DFT results

Formula & Space group & System & Theory & Remark & Result \\
\hline
hexagonal ZrAl$_2$ & P6/mmm & - & AM05 & - & volume 17.7 Å³/atom \\
rhombohedral Lu$_5$C & R$\bar{3}$m & lattice parameters set to Sc$_5$C values & PET-OMAD-S (machine-learned potential) & without LO-TO splitting & highest zone-center phonon frequency 484 cm-1 \\
tetragonal KClF & I4/mmm & - & HSE03 & - & highest zone-centre vibration of the computed cell 490.4 cm⁻¹ \\
tetragonal Au$_3$SbSe$_4$ & I$\bar{4}$2m & - & PBEsol & - & elastic constant C33 72.66 GPa; elastic constant C44 17.30 GPa; highest zone-centre vibration of the computed cell 177.7 cm⁻¹; Poisson's ratio (Hill average) 0.422; longitudinal speed of sound in a polycrystal 3.187 km/s; transverse speed of sound in a polycrystal 1.169 km/s \\